Computed values

1. SrCu9Sn4 in I4/mcm, (001) surface, ending in Sr over 2 Cu and, on the other side, ending in 2 Cu over 2 Sn: DFT (r2SCAN) averaged surface energy E$_{surf}$ 0.92 J m⁻², mean direction-averaged surface stress (tensile positive) 0.4 N/m
2. ScMgPd$_2$Ga$_2$(0001) surface in P$\bar{3}$m1, terminated by PdGa over Sc: DFT (r2SCAN) work function φ 4.53 eV
3. Zn2SiO4-III in Pnma, Li on Zn's site: r2SCAN with HSE06 band edges (remark: further charges may be stable) ε(0/-) − E$_v$ 1.49 eV, E$_c$ − ε(0/-) 3.22 eV
4. Ba$_2$Cu$_3$AuSb$_4$(001) surface in P$\bar{4}$m2, terminated by half a layer of CuAu over Sb: DFT (r2SCAN) tensile surface stress τ averaged over in-plane directions -0.6 N/m
5. Sc$_2$RuAl$_3$(10$\bar{1}$0) surface in P6$_3$/mmc, terminated by Sc$_2$Al over 2 Al: DFT (r2SCAN) surface energy per unit area 1.49 J m⁻²
6. BaGe$_2$As$_2$ in P4$_2$mc, As vacancy (V$_{\mathrm{As}}$): r2SCAN+rVV10 with HSE06 band edges ε(+/0) − E$_v$ 0.05 eV, E$_c$ − ε(+/0) 0.65 eV, ε(0/-) − E$_v$ 0.20 eV, E$_c$ − ε(0/-) 0.50 eV
7. zinc tetraphosphide in P4$_1$2$_1$2, C substitutional on P (C$_{\mathrm{P}}$), 8b position, fractional coordinates 0.07, 0.68, 0.8, optimal growth conditions for forming the defect: r2SCAN with HSE06 band edges (remark: further charges may be stable) formation energy ΔE$_f$ with the Fermi level at the center of the bandgap 1.65 eV
8. NbRh(001) surface in Pmma, terminated by Rh over 2 Nb: DFT (r2SCAN) tensile surface stress τ averaged over in-plane directions 1.5 N/m
9. MgPdO3 in R3c, (10-14) surface, ending in half a plane of O over O and Mg, from the bulk band edges: hybrid DFT (HSE06) conduction band minimum below the vacuum level 5.90 eV
10. CaSbSe$_2$F(001) surface in P4/nmm, terminated by Se over Sb: r2SCAN+rVV10 cleavage energy 28.9 meV/Å^2, tensile surface stress τ averaged over in-plane directions 0.2 N/m
11. La$_2$YSi$_2$(100) surface in P4/mbm, terminated by half a layer of Y over Si: DFT (r2SCAN) surface energy per unit area 1.12 J m⁻²
12. columbite-type magnesium niobate, Cl substitutional on O (Cl$_{\mathrm{O}}$), 8d site (0.08, 0.12, 0.59): hybrid DFT (HSE06) (remark: further charges may be stable) emission FWHM at 300 K for hole capture in charge state 0 0.70 eV
13. MgGaF$_5$ in C222$_1$, Sn substitutional on Ga (Sn$_{\mathrm{Ga}}$): hybrid DFT (HSE06) ε(+/0) − E$_v$ 6.16 eV, E$_c$ − ε(+/0) 2.18 eV, ε(0/-) − E$_v$ 6.32 eV, E$_c$ − ε(0/-) 2.01 eV
14. silicon, Pd diffusing interstitially, net charge 0: DFT (r2SCAN) migration barrier in all three dimensions 0.16 eV
15. zirconium triselenide in P2$_1$/m, Zr vacancy (V$_{\mathrm{Zr}}$): r2SCAN+rVV10 with HSE06 band edges number of unpaired electrons (q = 0) 2, number of unpaired electrons (q = -1) 1, number of unpaired electrons (q = -2) 0.00
16. Co2MnSn in Fm-3m, (100) surface, ending in MnSn over 2 Co: DFT (r2SCAN) work function φ 4.01 eV